{"formula": "hydroxylated monoclinic HfO2(001), with 7.6 bridging OH per nm²", "case": "surface Hf atom (bonded to 6 O, and to O of the adsorbate; 1.0 Å below the adsorbate-free surface's top heavy atom) beside the adsorbed product of the step O-Hf(C5H5)(NMe2)2* + H2O → O-Hf(C5H5)(NMe2)(OH)* + HNMe2 (earlier: HfCp(NMe2)3 binds at O-H and loses NMe2 as HNMe2), coverage 0.95 per nm²", "xc": "PBEsol ΔSCF on r²SCAN+rVV10 geometries", "remark": "its lab check passed, but had no case like this; the product may have lower forms; less sure for a transition metal in a compound", "Hf 4f7/2 chemical shift referenced to the substrate's own Hf 4f7/2 line [eV]": 0.04}
{"formula": "surface-hydroxylated m-ZrO2(001) (7.5 OH_br/nm²)", "case": "Hf atom (in C7H12HfNO; bonded to O, N and 5 C, and to 3 O of the surface) of the adsorbed product of the step O-Hf(C5H5)(NMe2)2* + H2O → O-Hf(C5H5)(NMe2)(OH)* + HNMe2 (earlier: HfCp(NMe2)3 binds at O-H and loses NMe2 as HNMe2), coverage 0.93 per nm²", "xc": "r²SCAN ΔSCF on r²SCAN+rVV10 geometries", "remark": "not checked against measurements; the product may have lower forms; less sure for a transition metal in a compound", "Hf 4f7/2 CLS (reference: Hf coordinated to 3 N and 5 C in a free CpHf(NMe2)3 molecule) [eV]": 1.02, "initial-state part of the Hf 4f7/2 shift (relative to Hf bonded to 3 N and 5 C in gaseous HfCp(NMe2)3) [eV]": 1.84, "final-state (screening) part of the Hf 4f7/2 shift (relative to Hf bonded to 3 N and 5 C in gaseous HfCp(NMe2)3) [eV]": -0.82}